Computed values

## tetragonal BeAu2SiTe4 (I-42m)
mBEEF results
atomic volume: 27.0 Å^3/atom